Computed values

Compound, Symmetry, Theory, Calculated band gap [eV]
CSe, "P2_13, No. 198", DFT-HSE06, 2.41